Simulation summary

r2SCAN + SOC run on B1 CaTe, electrons finished: peak relaxation-time-normalized power factor at 300 K = 11 ×10¹⁰ W/(m K² s), peak relaxation-time-normalized power factor at 600 K = 29 ×10¹⁰ W/(m K² s), peak relaxation-time-normalized power factor at 900 K = 52 ×10¹⁰ W/(m K² s)
DFT-r2SCAN run on Tl3AsO4 [P63] finished: electronic part of the relative permittivity (εel) = 4.25, lattice contribution to the static dielectric constant = 7.82, index of refraction = 2.06, linear birefringence = 0.047, reflectance R (hν < Eg) = 0.120, electronic dipole polarizability = 21.4 Å³ per formula unit